DFT results

formula; space group; system; functional; remark; electron band mass [mₑ]
AlBiO4; P3221; -; PBEsol; -; 0.45
Cs3LuCl3Br3; R3m; at 1 GPa; PBE; -; 0.39
Cu2CdTiSe4; I-42m; -; r2SCAN; -; 0.86
HfZrSe4; P-4m2; -; PBE; doubtful: the gap is so narrow that the bands may be inverted; 0.45
Cs2LiGaH4F2; C2/m; uniaxial strain ε = -1% along [001]; PBE+D4; -; 0.59
Sr2HfPbO6; P4/mmm; -; PBE; -; 0.20
YAlN2; P-4m2; -; PBE; -; 0.27
ordered Mg0.2Zn0.8O; R3m; biaxial ε∥ = +1.5%, (0001) plane; PBE; -; 0.17
4H-GeC; -; biaxial ε∥ = +2%, (0001) plane; LDA+SOC; -; 0.36
wurtzite BN; -; uniaxial strain ε = -3% along [0001]; PBEsol; -; 0.40
SiBr4; P21/c; at 1 GPa; rev-vdW-DF2; -; 0.58
hexagonal Gd2O3; P-3m1; -; PBEsol; doubtful; 3.14
Li8BaSrB4O12; Cmmm; -; PBE+D3(BJ); -; 0.62
Hf2Zr4Ni3Pt3Ge6; P-4m2; +1.5% [100]/[001] shear strain; PBEsol; -; 0.60
CaMgOS; Pmmm; -; SCAN; -; 0.29
K6Si2O7; P21/c; -; PBE; -; 0.47
GaAl6NAs6; Imm2; -; PBE; -; 0.11
SnGe4Si7; Cm; +2.25% uniaxial strain along [010], other dimensions held; r2SCAN; -; 0.30
Sn3GeO8; P2; -; PBEsol+U; -; 0.16
ordered Si2.25Ge0.75N4; P1; -; GFN1-xTB (tight binding); -; 0.91
ZnIn2S2Se2; Cmm2; -; LDA; -; 0.14
ilmenite CdSnO3; R-3; biaxial ε∥ = -1%, (0001) plane; PBEsol; -; 0.17
Ge2SSe; -; sheet, +2% biaxial strain in its plane; WC; doubtful; 0.22
δ-MgB2H8; -; biaxial ε∥ = -0.5%, (100) plane; LDA; -; 0.51
MgHg3Zn4S8; Pm; -; PBEsol; -; 0.11
AlB2N2P; Amm2; -; mBJ; -; 0.51
LaScSi2O7; C2; biaxial ε∥ = +2.4%, (010) plane; r2SCAN; -; 2.27
Al2PSb; P3m1; -1.5% uniaxial strain along [11-20]; PBEsol; doubtful: the gap is so narrow that the bands may be inverted; 0.17
Cu2PbO2; C2/c; biaxial ε∥ = -1.5%, (010) plane; PBE; -; 0.43
AsI3; R-3; at 0.5 GPa; r2SCAN+D3(BJ); -; 0.56
Ga5PAs4; R3m; +0.5% biaxial strain in the (0001) plane; LDA; -; 0.03
RbLiTa2O6; R32; at 10 GPa; GLLB-SC; -; 0.61